First-principles data

## ScCaNaF6 [P3]
LDA results
cell volume per atom: 10.5 A^3/atom